Computed values

We ran GGA-PBEsol on the (100) surface plane of orthorhombic CdTe (Pmmn, No. 59) (thickness t = 11.5 Å) and found that its electron affinity (EA) is 4.05 eV. Measurements on CdTe (F-43m) find an electron affinity of 4.28 eV (p-type).